DFT results

1. gas-phase dissociation Mo(Me-amd)⁺ → Mo + Me-amd⁺ (rearranged), Me-amd: N,N'-dimethylacetamidinato: ωB97M-V//ωB97X-D3(BJ) (remark: not checked against measurements) dissociation energy D_0 5.68 eV
2. thermal ALD of CoSi on Co/Si-terminated CoSi(100) from Co(tmeda)Cl2, then SiH2I2, doses: 10 Pa for 2 s then 100 Pa for 10 s, with 5 s purges, tmeda: tetramethylethylenediamine: a mean-field microkinetic model on r2SCAN+rVV10//rev-vdW-DF2 (worse than guessing on published processes) (remark: this model missed its lab check; growth from the precursor alone may be false; the precursor already loosens a ligand as it lands; the model has no sink for the precursor's carbon, so any that stays limits growth; some by-products' volatility is assumed; the slab's lower magnetic state isn't used; no growth of CoSi; that may be false, as this functional puts deposition too far uphill) net number of Co atoms deposited per unit area per cycle at 100 °C 0.00 atoms/nm², net number of Si atoms deposited per unit area per cycle at 100 °C 0.00 atoms/nm², net number of Co atoms deposited per unit area per cycle at 200 °C 0.068 atoms/nm², net number of Si atoms deposited per unit area per cycle at 200 °C 0.14 atoms/nm²
3. amorphous indium zinc oxide with an atomic In:Zn ratio of 1:5, O atom (bonded to 1 In and 3 Zn at 1.88 to 2.22 Å), defect-free, quenched sample 1: r2SCAN (remark: such values missed their lab check; a learned potential made the glass) NQCC C_Q for ¹⁷O 5.26 MHz, quadrupolar asymmetry 0.17
4. fcc Ir Σ3(111)[1-10] symmetrical tilt grain boundary with O solute, most stable interstitial site, one solute atom per 0.77 nm²: r2SCAN (remark: this method missed its lab check) segregation energy relative to a substitutional site in bulk Ir (negative = favorable segregation) 0.17 eV
5. gas-phase dissociation GaH(NMe3) → GaH + NMe3: r2SCAN-D4//ωB97X-D3(BJ) (remark: not checked against measurements) bond dissociation energy at 0 K 0.67 eV
6. N-substituted o-ZrO2 (Pca2₁, polar) with N on 3.12% of anion sites and compensating vacancies on 1.56% of O sites, (001) film at 0% biaxial strain, Zr32O61N2 cell, single domain, axis 1 the long one and 3 along the polarization as counted from fluorite: r2SCAN (remark: not checked against measurements) effective piezoelectric coefficient d33,f of a clamped film along the film normal -2.82 pm/V
7. multilayer MoS2 (layers: 5, stacking: AbA BcB AbA CaC AbA), sites lettered from the bottom, anions in capitals: HSE06 on r2SCAN+rVV10 geometries (remark: not checked against measurements) site-averaged electrostatic potential difference φ_2 − φ_1 (layers indexed bottom to top) -42.2 mV, site-averaged electrostatic potential difference φ_3 − φ_2 (layers indexed bottom to top) 50.8 mV, site-averaged electrostatic potential difference φ_4 − φ_3 (layers indexed bottom to top) 50.7 mV, site-averaged electrostatic potential difference φ_5 − φ_4 (layers indexed bottom to top) -56.2 mV
8. NMe3 adsorbed on β-Si3N4(0001) with 6.0 F and 6.0 NH per nm², coverage 0.67 per nm², intact: r2SCAN+rVV10 Bader charge on the adsorbate (net, positive for electron loss) 0.03 e, ΔE_vac on adsorption -0.18 eV
9. the reaction ScCp2* + H* → Sc(Cp)* + CpH* on Al/Sc-terminated Al3Sc(111): optB88-vdW//rev-vdW-DF2 (remark: the same calculation in rev-vdW-DF2 missed its lab check; only an estimate, as no saddle converged) E_act vs. separately adsorbed reactants 1.35 eV
10. the gas-phase reaction CH3C(CH2)NC(CH3)NC(CH3)CH3 → CH3C(CH2)NCCH3 + CH3C(CH3)N: RPBE//PBE0-D3(BJ) (remark: not checked against measurements) enthalpy of reaction at 298 K 267.1 kJ mol⁻¹
11. the gas-phase reaction C6H5NH2 + cyclo[OSiH2OSiH2OSiH2OSiH2] → C6H5NHSiH2OSiH2OSiH2OSiH2OH, second reactant: a molecular model of a siloxane ring of four Si; surface modeled: silica: r2SCAN-D4//ωB97X-D3(BJ) (remark: not checked against measurements) ΔH_rxn at 298 K 21.3 kJ mol⁻¹
12. isolated slab with 8 metal-atom layers built from bulk ferroelectric Pca21 HfO2 in the (101) orientation, polar axis c, with 3 × (O replaced by NH) on each face per 36 Å² cell: PBEsol on r2SCAN+rVV10 geometries (remark: not checked against measurements) ΔE_bulk of the parent phase relative to the m-phase (P21/c) 60.0 meV per cation
13. InGaZnO4 (amorphous, initially bare) after HCl adsorption to a surface coverage of 7.7 per square nanometer, removal of one surface atom as ZnCl2(g), 1.16 nm² cell: RPBE//r2SCAN+rVV10 (remark: not checked against measurements; a rebuilt layer, which a real surface needn't reach; an upper bound; one patch of a glass that a learned potential made) E_removal (easiest site found, any ligands from the surface) 0.83 eV
14. Hf2Ni2Sn [P4/mbm]: r2SCAN (remark: not checked against measurements; the lattice has imaginary phonons at 295 K in one or more functionals) areal ballistic conductance for transport normal to the (001) plane 0.701 ×10¹⁵ S/m², areal ballistic conductance for transport normal to the (100) plane 0.257 ×10¹⁵ S/m², areal ballistic conductance for transport normal to the (110) plane 0.247 ×10¹⁵ S/m², areal ballistic conductance for transport normal to the (101) plane 0.648 ×10¹⁵ S/m², areal ballistic conductance for transport normal to the (111) plane 0.607 ×10¹⁵ S/m², average Sharvin conductance per unit area over all plane orientations 0.440 ×10¹⁵ S/m²
15. scission of CH3CHCH* into CH2CHCH* and H* on the (011) face of IrSi terminated by Si (axes b < a < c): rev-vdW-DF2 stretched C-H bond length in the TS geometry (bond breaking) 1.57 Å, rigid-slab imaginary frequency at the first-order saddle point, given as a positive number 773 cm-1, net QTAIM charge on the adsorbate in the transition state -1.05 e, ΔE_ZPE‡ for the forward reaction -0.15 eV
16. clean (0001) face of Al2O3 in the alpha phase, surface Al atom (bonded to 5 O; 1.5 Å below the adsorbate-free surface's top heavy atom) beside intact adsorbed SiHCl3, coverage 0.73 per nm²: r2SCAN ΔSCF on r2SCAN+rVV10 geometries (remark: its lab check passed, but had no case like this; its calibration, in a metal, may not carry over; at best metastable, as a reacted form is lower; a bond of the surface opens) Al 2p3/2 binding energy (referenced to the vacuum level of the adsorbate-free surface, calibrated to one measured line) 78.91 eV